Calculated properties

Compound; Space group; Case; Theory; Result
MgCd2Zn5O8; #6; -; SevenNet-l3i5 (machine-learned potential); V/N 13 Å³ per atom
CoSi4; #139; Ni at the Co position (NiCo), site fraction 1/5; DFT-HSE06; substitution energy E_sub 0.4 eV